Computed values

We ran r²SCAN+rVV10 on Ta2WVTe8 (space group P3m1) (+1.6% biaxial strain in the (0001) plane) and found that its cell length a is 3.695 Å, its lattice parameter c is 27.80 Å, its density ρ is 8.172 g/cm³, its avg. NN distance r$_{NN}$ is 2.771 Å, its shortest bond length from V to its first coordination sphere is 2.730 Å and its longest V bond length in the first coordination shell is 2.732 Å.
We ran PBEsol on TiNb$_{3}$Co$_{8}$ (space group P3m1, #156) and found that its cell length a is 4.691 Å, its lattice parameter c is 7.610 Å, its density ρ is 9.138 g/cm³ and its avg. NN distance r$_{NN}$ is 2.455 Å.
We ran HSE06 on BaAl$_{2}$Ga$_{2}$O$_{7}$ (space group P6$_{3}$/m, #176) (at a pressure of 1.5 GPa) and found that its cell length a is 4.998 Å, its lattice parameter c is 13.41 Å, its density ρ is 5.067 g/cm³, its avg. NN distance r$_{NN}$ is 1.882 Å, its shortest bond length from Ba to its first coordination sphere is 2.771 Å and its longest Ba bond length in the first coordination shell is 2.886 Å.
We ran r²SCAN+D3(BJ) on AgTe$_{2}$O$_{5}$ (space group C2/c, #15) and found that its cell length a is 12.55 Å, its lattice parameter b is 5.331 Å, its lattice parameter c is 7.823 Å, its density ρ is 6.174 g/cm³, its avg. NN distance r$_{NN}$ is 1.921 Å and its lattice angle β of the conventional cell is 114.4 °.
We ran r²SCAN on TiNi2Al (space group P4/mmm) and found that its cell length a is 2.966 Å, its lattice parameter c is 5.769 Å, its density ρ is 6.292 g/cm³ and its avg. NN distance r$_{NN}$ is 2.543 Å. As measured, TiNi2Al (DO3, Fm-3m) has a density of 6.38 g/cm³.
When SrCaNi$_{8}$Sn$_{4}$ (space group I422, #97) is calculated with r²SCAN, the cell length a is 7.751 Å, the lattice parameter c is 7.751 Å, the density ρ is 7.646 g/cm³ and the avg. NN distance r$_{NN}$ is 2.594 Å.
We ran PBEsol on Ba$_{2}$MnZn$_{2}$As$_{2}$O$_{2}$ (space group I4/mmm, #139) (ferromagnetic order) and found that its cell length a is 4.175 Å, its lattice parameter c is 19.07 Å, its density ρ is 6.414 g/cm³ and its avg. NN distance r$_{NN}$ is 2.438 Å. As measured, Ba2MnZn2As2O2 (Sr2Mn2As2O2 type, I4/mmm) has a = 4.243, c = 19.509 Å (neutron diffraction).
We ran r²SCAN on Cr$_{2}$Mn (space group C2/m, #12) ((010) in-plane biaxial strain of +3%) and found that its cell length a is 9.100 Å, its lattice parameter b is 2.748 Å, its lattice parameter c is 5.785 Å, its density ρ is 7.699 g/cm³, its avg. NN distance r$_{NN}$ is 2.441 Å and its shortest bond length from Cr to its first coordination sphere is 2.439 Å.
When CsGdO$_{2}$ (space group P6$_{3}$/mmc, #194) ((0001) in-plane biaxial strain of +1.5%) is calculated with PBEsol, the cell length a is 3.613 Å, the lattice parameter c is 13.42 Å, the density ρ is 7.053 g/cm³, the avg. NN distance r$_{NN}$ is 2.539 Å, the shortest bond length from Gd to its first coordination sphere is 2.365 Å and the longest Gd bond length in the first coordination shell is 2.365 Å.
When In5Al3Pd2Ce (space group Cm) (ε_biax = +1.5% in the (100) plane) is calculated with PBEsol, the cell length a is 12.08 Å, the lattice parameter b is 4.747 Å, the lattice parameter c is 9.536 Å, the density ρ is 7.284 g/cm³, the avg. NN distance r$_{NN}$ is 2.686 Å and the shortest bond length from Al to its first coordination sphere is 2.465 Å.
When AuAgF$_{5}$ (space group P-1, #2) is calculated with r²SCAN, the cell length a is 4.025 Å, the lattice parameter b is 4.703 Å, the lattice parameter c is 6.004 Å, the density ρ is 6.258 g/cm³ and the avg. NN distance r$_{NN}$ is 1.964 Å.
We ran r²SCAN on Co4Ga3Sn (space group P4/mmm) and found that its cell length a is 2.859 Å, its lattice parameter c is 12.10 Å, its density ρ is 9.462 g/cm³, its avg. NN distance r$_{NN}$ is 2.496 Å, its shortest bond length from Sn to its first coordination sphere is 2.691 Å and its longest Sn bond length in the first coordination shell is 3.194 Å.